Simulation summary

PBEsol predicts that Mg2Zn4S2TeSe3 (C2) has an electron band mass of 0.14 m_0.

r2SCAN gives BiAlF6 (R-3) (on the lattice of BiGaF6) (remark: without LO-TO splitting) a highest-frequency Γ mode without LO–TO splitting of 595 cm-1.

PET-OMAD-S (machine-learned potential) gives BaPdAgSnGe (Imm2) an atomic volume of 23 Å^3/atom.

PBEsol gives Ti2ReB2 (P4/mbm) a mean density of states in a window of roughly ±0.2 eV centred on EF of 0.250 states/eV per atom.

LDA predicts that Li4NI (P4/nmm) has an atomic volume of 19 Å^3/atom.

GAM predicts that Cu2GaAlSeS3 (P1) has an atomic volume of 21 Å^3/atom.

PET-OMAD-S (machine-learned potential) gives Sr2IrGe (Amm2) a bulk modulus B of 47 GPa.

r2SCAN predicts that Al4CN2O (I-42m) (at 9 GPa) has a relative change in volume ΔV/V0 of -4.284 %.

PBEsol gives Hf2GaAs3 (P-4m2) a bulk modulus B of 122 GPa.

PET-OMAD-S (machine-learned potential) gives MgYPd2 (Fm-3m) an atomic volume of 18 Å^3/atom.

PBEsol gives IrPt2Sn (P4/mmm) an elastic stiffness coefficient c13 of 188.7 GPa, an elastic stiffness coefficient c33 of 365.7 GPa, an elastic stiffness coefficient c44 of 112.2 GPa, a Voigt-Reuss-Hill Poisson ratio ν_VRH of 0.322, a longitudinal sound speed in the polycrystalline material of 4.565 km s⁻¹ and a vt (polycrystal) of 2.338 km s⁻¹.

LDA gives Sc3CoAl3Sn2 (P-62m) a mean density of states in a window of roughly ±0.2 eV centred on EF of 0.331 states/eV per atom.